gaseous GeH2(PMe3), name: dihydrido(trimethylphosphine)germanium
functional: binary-encounter-Bethe (BEB) theory on Hartree-Fock orbitals with an ωB97M-V threshold
remark: not checked against measurements
total ionisation cross section σ_ion for 50 eV electrons: 16.7 Å²
total ionisation cross section σ_ion for 70 eV electrons: 17.0 Å²
total ionisation cross section σ_ion for 100 eV electrons: 15.9 Å²
total ionisation cross section σ_ion for 200 eV electrons: 12.0 Å²
total ionisation cross section σ_ion for 500 eV electrons: 6.79 Å²
total ionisation cross section σ_ion for 1000 eV electrons: 4.05 Å²